With PET-MAD-S 1.6 (machine-learned potential), we obtain for a Br-for-Se substitution in cubic palladium diselenide (sublattice concentration 1/16) (remark: doubtful: it includes the strain energy of another functional's geometry) a substitution energy of 0.32 eV.
With PBE+D3, we obtain for a Se-for-P substitution in ordered In0.5Al0.5P0.5Sb0.5 in #160 (sublattice concentration 1/7) a substitution energy of 0.09 eV.
Calculations on a Se-for-I substitution in antimony sulphoiodide in #62 (sublattice concentration 1/8) with DFT (LDA) (remark: doubtful: it includes the strain energy of another functional's geometry) yield a substitution energy of 1.90 eV.
With DFT-PBE, we obtain for a Pb-for-In substitution in indium mononitride (sublattice concentration 1/18) (remark: doubtful: it includes the strain energy of another functional's geometry) a substitution energy of 1.62 eV.
Calculations on a Bi-for-Te substitution (next to 3 W) in ordered W0.5Mo0.5Te2 in #187 (sublattice concentration 1/16) with r2SCAN+rVV10 yield a substitution energy of 1.67 eV.
With SCAN, we obtain for a Sn-for-Al substitution (site 5 of 5) in Al5InN6 in #8 (sublattice concentration 1/15) (remark: doubtful: it includes the strain energy of another functional's geometry) a substitution energy of 5.57 eV.
Calculations on a P-for-Se substitution (next to 2 Sn and 1 Zr) in SnZrS2Se2 in #6 (sublattice concentration 1/8) with DFT-PBE (remark: doubtful: it includes the strain energy of another functional's geometry) yield a substitution energy of 1.74 eV.
With optB88-vdW, we obtain for a Sb-for-Ti substitution in dolomite-type BaB2TiO6 in #148 (sublattice concentration 1/4) (remark: doubtful: it includes the strain energy of another functional's geometry) a substitution energy of 7.89 eV.
With DFT-PBE, we obtain for a Ti-for-Ta substitution (site 1 of 2) in TaSiC2 in #156 (+1.5% biaxial strain in the (0001) plane (indexed on the ordered cell), 1 in 8) a substitution energy of -0.69 eV.
With MACE-MPA-0 (machine-learned potential), we obtain for a Br-for-Te substitution in ordered Sn0.5Ge0.5Se0.5Te0.5 in #160 (sublattice concentration 1/7) a substitution energy of -0.38 eV.
With DFT-PBE, we obtain for a Sn-for-Sb substitution in ordered In0.5Al0.5Sb in #122 (sublattice concentration 1/16) (remark: doubtful: it includes the strain energy of another functional's geometry) a substitution energy of 0.91 eV.
With DFT (r2SCAN), we obtain for In substituting for Ge in GeSiC2 in P-4m2 (1 in 8) (remark: doubtful: it includes the strain energy of another functional's geometry) a substitution energy of 2.71 eV.
Calculations on a Bi-for-Sn substitution in GeSiCSn in #156 (sublattice concentration 1/9) with DFT-PBEsol yield a substitution energy of 1.36 eV.
Calculations on a Cl-for-S substitution (site 1 of 4) in ReMo3S8 in #25 (sublattice concentration 1/16) with PBE+D3(BJ) yield a substitution energy of 0.65 eV.
Calculations on a Sn-for-Pb substitution in clausthalite (lead monoselenide) (sublattice concentration 1/16) with DFT-PBE (remark: doubtful) yield a substitution energy of 0.37 eV.
With DFT (LDA), we obtain for a Cl-for-N substitution in Ti3CN2 in #164 (sublattice concentration 1/8) (remark: doubtful: it includes the strain energy of another functional's geometry) a substitution energy of 3.74 eV.
Calculations on a Bi-for-Sn substitution (site 2 of 2) in ordered Sn0.75Ge0.25O2 in #71 (sublattice concentration 1/6) with revPBE (remark: doubtful: it includes the strain energy of another functional's geometry) yield a substitution energy of 2.65 eV.
Calculations on a Sn-for-Sb substitution in ordered Ga0.5Al0.5As0.5Sb0.5 in #25 (-3% biaxial strain in the (001) plane ({001} in the parent tetragonal cell), 1/8 doping) with SevenNet-l3i5 (machine-learned potential) yield a substitution energy of 0.50 eV.
With PET-OMAD-S (machine-learned potential), we obtain for a Sb-for-Sn substitution (next to 6 As) in ordered SnAs0.75P0.25 in #221 (sublattice concentration 1/16) a substitution energy of 0.29 eV.
With DFT-PBE, we obtain for a Nb-for-Sn substitution in cubic barium metastannate (sublattice concentration 1/7) (remark: doubtful: it includes the strain energy of another functional's geometry) a substitution energy of -4.94 eV.
With DFT-PBEsol, we obtain for a Cd-for-Ag substitution in AgNa3O in #166 (sublattice concentration 1/7) a substitution energy of -0.03 eV.
With DFT-PBEsol, we obtain for a Cu-for-Ru substitution in Al2RuNb in #119 (sublattice concentration 1/8) a substitution energy of 1.10 eV.
Calculations on a Bi-for-As substitution (site 2 of 3) in ordered GaP0.4As0.6 in #160 (sublattice concentration 1/12) with r2SCAN+D3(BJ)-ATM (remark: doubtful: it includes the strain energy of another functional's geometry) yield a substitution energy of 1.62 eV.
With TPSS, we obtain for Pb substituting for B in BAl3P2As2 in P3m1 (1 in 4) (remark: doubtful: it includes the strain energy of another functional's geometry) a substitution energy of 0.00 eV.
Calculations on Sb substituting for Te in 1T-ZrTe2 in P-3m1 (1 in 18) with PBE+D3(BJ) yield a substitution energy of 1.17 eV.
With PBEsol+D3(BJ), we obtain for Sb substituting for C in 2H-SiC in P63mc (1 in 24) (remark: doubtful: it includes the strain energy of another functional's geometry) a substitution energy of 7.08 eV.
Calculations on a Sb-for-Sn substitution (9-fold site) in Sn5Na in #113 (sublattice concentration 1/20) with AM05 (remark: doubtful: it includes the strain energy of another functional's geometry) yield a substitution energy of 0.00 eV.
Calculations on a Nb-for-Sn substitution in SnTiS2Se2 in #10 (sublattice concentration 1/4) with PBE+D3(BJ) yield a substitution energy of -1.86 eV.
With PET-OMAD-S+D3(BJ) (machine-learned potential), we obtain for Sn substituting for Sb (site 3 of 5) in BiSb5Te6 in P3m1 (1 in 15) a substitution energy of -0.45 eV.
With DFT-PBEsol, we obtain for an As-for-Si substitution (5-fold site) in AuSrSi3 in #107 (sublattice concentration 1/15) a substitution energy of 0.06 eV.
Calculations on a Co-for-Ni substitution in Ni4Fe in #12 (sublattice concentration 1/24) with PET-OMat-S (machine-learned potential) yield a substitution energy of 0.11 eV.
With DFT-PBEsol, we obtain for Hg substituting for Zn in Cu2ZnSnS4 in I-4 (1 in 4) a substitution energy of 1.36 eV.